When an In atom (with a share of the trapped electrons; neighbours O at 2.15, 2.17, 2.19 and 2.30 Å; nearest metal In at 2.91 Å; 2.95 Å from the defect) at interstitial H (charge -1; as a hydroxyl; nearest metals Zn at 2.5 Å, Ga at 2.5 Å, In at 2.8 Å, Zn at 2.8 Å and In at 3.0 Å) in a-In–Ga–Zn–O with cation ratio In:Ga:Zn = 2:2:1 is calculated with r2SCAN (remark: not checked against measurements; a learned potential made the glass; metals trap two of the electrons, and in HSE06 such forms are almost never as stable as charge +1; without the cell's charged background, about 0.2 eV higher per unit of positive charge; with the core hole its sign may differ), the initial-state In 1s core-level binding energy shift relative to the In average in the defect-free film is 0.37 eV and the initial-state ΔBE(In 1s) vs. the same atom without the defect is 0.25 eV. We ran r2SCAN on Zr2Ni2Sn (space group P42/mnm) (r2SCAN structure) and found that its ⟨v_F⟩ is 2.96 ×10⁵ m/s. When the gas-phase dissociation SeH(CF3)⁺ → Se(CF3) + H⁺ is calculated with ωB97M-V//ωB97X-D3(BJ) (remark: not checked against measurements), the ΔE of dissociation at 0 K is 6.75 eV. When an O atom (bonded to 1 In, 1 Ga and 1 Zn at 1.79 to 2.05 Å) in amorphous In-Ga-Zn oxide (In:Ga:Zn = 4:2:3) (defect-free, quenched sample 2) is calculated with r²SCAN with semicore states (remark: such values missed their lab check; a learned potential made the glass; the sign means little, as η is near 1), the C_Q(¹⁷O) is -3.54 MHz. We ran r²SCAN+rVV10//rev-vdW-DF2 on the surface step MoO2Cl2* + Al* → MoO2Cl* + AlCl* on the (110) face of molybdenum (remark: this method puts whole depositions too far uphill) and found that its ΔE of reaction with adsorbates at infinite separation is -0.06 eV. When the gas-phase reaction cyclo[CH(SiCl3)CHCHCHCH] → Cp + SiCl3 is calculated with r²SCAN-D4//PBE0-D3(BJ) (remark: not checked against measurements), the reaction enthalpy Δ_rH at T = 298 K is 285.3 kJ mol⁻¹. When the band of the symmetric C-H stretch of CH2 bonded to C and N (2 modes per cell) at the reacting site after the step O-H* + Hf(NEtMe)4 → O-Hf(NEtMe)3* + HNEtMe on Ge(100)-(2×1) with 0.5 ML OH and 0.5 ML H (one of each on every dimer, OH all on one side of the row) (1.3 nm² cell) is calculated with PBEsol (remark: not checked against measurements; the product may have lower forms; rough, from few k-points), the total in-plane IR intensity per cell (both components added) is 92 km/mol. We ran r²SCAN+rVV10 on the reaction Si-Si + H2 → Si-H + H-Si of one molecule with one Si-Si bond in amorphous H12Si108 (a-Si:H, 10 at.% H) (at one 2.36 Å bond picked as typical, with the attacked Si bonded to 4 Si, and the leaving Si to 4 Si at angles of 88°, 102° and 111° to the bond) (remark: not checked against measurements; a learned potential made the glass; some cells of the glass have a lower form) and found that its initial-state energy (molecule next to the bond) referenced to the free gas and the bare glass is 0.45 eV. When splitting of chemisorbed AlBrI into adsorbed AlI and a bromine adatom on Al-terminated Al3Ta(110) is calculated with harmonic transition-state theory on r²SCAN+rVV10//rev-vdW-DF2 (remark: the same calculation in rev-vdW-DF2 missed its lab check on barriers; the surface itself rearranges), the log10 of the reverse reaction rate per site in s⁻¹ at unit coverages and 300 °C is 12.8. We ran PBE0-D3(BJ)//ωB97X-D3(BJ) on gaseous CF2I (name: difluoroiodomethyl radical) (remark: not checked against measurements) and found that its IE_v is 9.27 eV, its vertical electron affinity (VEA) is 0.85 eV, its electron affinity E(optimized neutral) − E(optimized anion) is 2.26 eV and its VDE (anion) is 3.29 eV. We ran PBE0-D3(BJ)//ωB97X-D3(BJ) on gaseous Al(iBu)Cl2 (name: dichloro(isobutyl)aluminium) (remark: not checked against measurements) and found that its electron affinity E(optimized neutral) − E(optimized anion) is 0.92 eV and its VDE (anion) is 1.99 eV. When the gas-phase reaction MoF5(NCO) → MoF5 + NCO is calculated with a collision-limit estimate on r²SCAN-D4//PBE0-D3(BJ) (remark: not checked against measurements), the log₁₀ of the upper-bound high-pressure-limit rate coefficient in s⁻¹ at 200 °C is -10.8, the log₁₀ of the upper-bound high-pressure-limit rate coefficient in s⁻¹ at 300 °C is -5.5 and the log₁₀ of the upper-bound high-pressure-limit rate coefficient in s⁻¹ at 400 °C is -1.8. We ran ωB97M-V//r²SCAN+rVV10 on F2 on an initially clean TiO2(101) surface, anatase polymorph (coverage 0.86 per nm², reacted: split into 2 × F (on Ti), 1 F-F bond opened) (remark: not checked against measurements; other products may be lower) and found that its reaction energy for chemisorption from the gas, with reaction at the surface (negative = exothermic) is -3.40 eV. We ran r²SCAN+rVV10 on the reaction Al-O + HCl → Al-Cl + H-O of one molecule with one Al-O bond in amorphous phase of Al2O3 (at one 1.77 Å bond picked for a low transition state, with the attacked Al bonded to 4 O, and the leaving O to 3 Al at angles of 91° and 138° to the bond) (remark: not checked against measurements; a learned potential made the glass; other bonds change too; the search is unsure in glasses with a metal) and found that its initial-state energy (molecule next to the bond) referenced to the free gas and the bare glass is 0.45 eV. We ran ωB97X-D3(BJ) on gaseous C2N2⁻ (doublet, anion of: cyanogen) and found that its E_ZPE is 0.347 eV. We ran HSE06 on r²SCAN geometries on an O atom (bonded to 4 Zn; 3.94 Å from the defect) at interstitial H (charge +1; as a hydroxyl; nearest metals Zn at 2.4 Å, Ga at 2.5 Å, In at 2.8 Å, In at 2.9 Å and Zn at 2.9 Å) in amorphous InGaZnO4 (remark: such values missed their lab check; a learned potential made the glass; includes a lasting rearrangement of the glass; the sign means little, as η is near 1) and found that its C_Q(¹⁷O) is 1.67 MHz. When Hf0.5Zr0.5O2 with the monoclinic P21/c structure and 37.5% cationic substitution by Ti (stress-free, one quasi-random Ti12Hf10Zr10O64 cell) is calculated with HSE06, the mean static k value at fixed strain is 23.5, the lowest eigenvalue of the clamped static dielectric tensor is 17.7, the middle eigenvalue of the static dielectric tensor at fixed strain is 23.5 and the largest principal static relative permittivity ε^S is 29.4. We ran LDA on Y–Ge co-doped polar o-phase ZrO2 (Pca2_1) with Y on 6.25% and Ge on 3.12% of cation sites, compensated by vacancies on 1.56% of O sites (stress-free, one quasi-random Zr29Y2GeO63 cell, single domain, axis 1 the long one and 3 along the polarization as counted from fluorite) (remark: not checked against measurements; functionals disagree widely) and found that its piezoelectric stress coefficient e33 is -1.63 C/m². We ran harmonic transition-state theory on optB88-vdW//rev-vdW-DF2 on the reaction HF* → F* + H* on Al-terminated θ-CuAl2(001) precovered with 10.9 F per nm² (1.46 nm² cell) (remark: the same calculation in rev-vdW-DF2 missed its lab check on clean surfaces' barriers; the surface itself rearranges; the layer has a lower arrangement that the search missed; the barrier may be too high, as the path starts above the reactants' lowest state; counts from the reactant's rearranged layer; the top may be too high, as its layer is in a higher form than the reactant's; the search may have missed a lower arrangement of the layer; may include a further rebuilding of the surface; the saddle is mainly another motion than the bond's breaking) and found that its log10 of the reverse reaction rate per site in s⁻¹ at unit coverages and 300 °C is -10.4. We ran PBEsol on the Σ57 (871)[-111] symmetric tilt grain boundary in fcc Rh (remark: not checked against measurements; a lower structure may exist; the work of separation may be too high; may not be converged; may depend on the cell's size) and found that its work of separation (W_sep) is 4.49 J m-2. We ran r²SCAN on PBEsol geometries on a random distribution of nitrogen vacancies in Mo2N (space group I41/amd, No. 141) (12.0 per 100 lattice sites, or 36% of the N sites) (remark: the perfect host distorts too; even the perfect host changes shape in PBEsol, so it may not keep this structure; a cell changed shape, which a film might not allow) and found that its g(E_F), electronic density of states per atom at the Fermi level is 0.62 states/(eV atom). When the dissociation step *WO(CH3)Cl3 → *WOCl3 + *CH3 on the (110) facet of W is calculated with optB88-vdW//rev-vdW-DF2 (remark: this method puts whole depositions too far uphill), the ΔE of reaction with adsorbates at infinite separation is -1.09 eV. We ran PBE0-D3(BJ)/SMD//B3LYP-D4 on the breaking of a residual Si–Cl bond in SiO2 (modeled as a Si(OSiH3)3-Cl cluster) by OH⁻ in water (3 further explicit waters, etchant at 1 mol/L, direct path with no adduct) (remark: this method missed its lab check; the change with temperature is unreliable) and found that its decadic logarithm of the Eyring–Polanyi rate per bond in s⁻¹ at 80 °C with etchant at 1 mol dm⁻³ is 2.8. When the reaction In(HCOO)* + HCOOH(g) → In(HCOO)2* + H* (on O) at a top In atom (originally bonded to 5 O) on clean bixbyite In2O3(111) (1.78 nm² cell) is calculated with rev-vdW-DF2//r²SCAN+rVV10 (remark: not checked against measurements; a state may be metastable), the reaction energy of the ligand's uptake is -1.11 eV. We ran RPBE//r²SCAN+rVV10 on the reaction Zr* + 4 F* + 3 HCl(g) → Zr vacancy + ZrFCl3(g) + 3 HF(g) at a top Zr atom (originally bonded to 6 F) on amorphous-phase ZrF4 (1.39 nm² cell) (remark: r2SCAN+rVV10 missed its lab check on which materials etch; one site of one small amorphous model) and found that its overall reaction energy, normalised to the number of atoms removed is 2.06 eV. We ran ωB97M-V//ωB97X-D3(BJ) on the gas-phase ion-pair formation e⁻ + Mo(O)MeCl → MoOCl⁺ + CH3⁻ + e⁻ (remark: not checked against measurements) and found that its thermodynamic energy threshold E_thr at 0 K is 11.02 eV. When a shorted capacitor of tetragonal (P4mm) PbTiO3 (001) between Pt(001) electrodes (17 cation planes thick, ending in TiO2, fcc Pt strained to fit the film, abrupt single-domain model, with Sn in place of all the outermost cations at its top interface, polarized away from the top interface) is calculated with RPBE on r²SCAN+rVV10 geometries (remark: the same calculation in HSE06 missed its lab check), the electron injection barrier at the electrode from which the polarization points away is 0.67 eV, the electron Schottky barrier height with polarization pointing toward the interface is 0.39 eV, the E_F − E_V at the interface that the polarisation points away from is 1.12 eV and the depth of the valence-band maximum below the electrode Fermi level (P toward the interface) is 1.39 eV. When an O atom (bonded to 3 Al at 1.78 to 1.97 Å; 2.4 Å from the defect's centre; 1.6 Å into the amorphous Al2O3 from the interface) at an O vacancy (charge 0; 0.3 Å into the amorphous Al2O3 from the interface) in a stack of amorphous Al2O3 with an amorphous ZrO2 overlayer is calculated with r²SCAN ΔSCF on HSE06 geometries (remark: atoms' shifts narrowly missed their lab check; one small model of the interface; includes this model's interface dipole), the ΔBE(O 1s) vs. the interior mean of defect-free amorphous ZrO2 is 1.14 eV. When the C-F pair (C_{Si}–F_{i}) in Si-I (charge +1, C1 but nearly Cs symmetry, local vibrational mode: the 2nd highest of 4) is calculated with r2SCAN, the ν_harm is 618 cm⁻¹, the harmonic wavenumber for a supercell of 64 lattice sites with single-k-point sampling is 617 cm⁻¹, the harmonic LVM frequency (defect carbon as ¹³C instead of ¹²C) is 601 cm⁻¹ and the harmonic LVM frequency ω with one ³⁰Si instead of ²⁸Si at a distance of 2.00 Å from the defect C atom is 616 cm⁻¹. We ran HSE06 on r²SCAN+rVV10 geometries on Hf0.5Zr0.5O2 in the tetragonal P42/nmc structure with Mg replacing 3.12% of the cations, charge-balanced by vacancies on 1.56% of the O sites (stress-free, one quasi-random Zr16Hf15MgO63 cell) (remark: the same calculation in r2SCAN+rVV10 missed its lab check) and found that its ΔE vs. Pca2_1 is 39.3 meV per formula unit. We ran LAK + Landauer transport on Σ3 (111)[1-10] symmetric tilt grain boundary of CsCl-structured NiAl with N in interstitial sites (1.76 solute atoms per nm²) (remark: the same calculation in r2SCAN missed its lab check on pure metals' clean boundaries; may not be converged) and found that its added area-specific resistance vs. the undoped boundary is 0.173 fΩ m², its Sharvin-corrected specific resistance is 0.891 fΩ m², its average probability of electron reflection is 49.0 % and its Landauer conductance per unit area is 0.5500 ×10¹⁵ S/m². We ran r²SCAN on HSE06 geometries on a vacancy of Ga next to interstitial H in zinc-blende GaAs (space group F-43m) (charge -1, spin 1/2, about Cs symmetry, nucleus: H with 1 As at 1.51 Å, part of the defect, 2.86 Å from the atom with the most spin) (remark: probably depends on the cell's size) and found that its A_iso(¹H) is 0.09 MHz, its T(¹H) (A∥ = A_iso + 2T) is -1.18 MHz and its spin-up minus spin-down electron count in the atom's Voronoi cell is 0.014 electrons.